DFT results

GLLB-SC gives CdZnS2 in P-4m2 (under uniaxial strain of +2% in the [110] direction) an electron effective mass of 0.19 electron masses.
PBE+D3(BJ) predicts that GaAl6As7 in R3m has an electron effective mass of 0.10 electron masses.
DFT (LDA) predicts that La3NbO7 in Cmcm (under uniaxial strain of +2.4% in the [100] direction, other dimensions fixed) (remark: doubtful) has an electron effective mass of 1.49 electron masses.
rVV10 gives Sc2Ge2Te5 in P-3m1 an electron effective mass of 0.52 electron masses.
DFT-PBEsol gives CsCu2Br3 in Cmcm an electron effective mass of 0.30 electron masses.
DFT-PBE gives TaSbO5 in Pm (-1.6% biaxial strain in the (100) plane) an electron effective mass of 0.49 electron masses.
PBE+D3(BJ) gives Y4O4SeTe in C2/m an electron effective mass of 2.61 electron masses.
revTPSS predicts that In2GaAlO6 in Cm has an electron effective mass of 0.22 electron masses.